Simulation summary

With r2SCAN+rVV10, we obtain for the reaction Zn-O + HCl → Zn-Cl + H-O of one molecule with one Zn-O bond in Zn₂SiO₄ glass (at one 3.36 Å bond picked for a low transition state, with the attacked Zn bonded to 3 O, and the leaving O to 1 Si and 2 Zn at angles of 64°, 113° and 139° to the bond) (remark: a learned potential made the glass; the molecule falls apart with no barrier; the attacked bond doesn't fully break) a calculated Γ-point band gap of the product supercell of 2.67 eV.
With PBE0-D3(BJ) on r2SCAN+rVV10 geometries, we obtain for the reaction Si-C + HCl → Si-Cl + H-C of one molecule with one Si-C bond in amorphous silicon oxycarbide with 9% C and no H (modelled as Si42C10O64) (at one 1.89 Å bond picked as typical, with the attacked Si bonded to 2 O and 2 C, and the leaving C to 4 Si at angles of 82°, 112° and 120° to the bond) (remark: the glass is a bond-switching model) a calculated band gap Eg at Γ of the pristine host (no molecule present) of 6.84 eV, a calculated Eg(Γ) of the cell in the reactant complex of 6.84 eV, a calculated transition-state band gap at Γ of 5.93 eV and a calculated Γ-point band gap of the product supercell of 6.47 eV.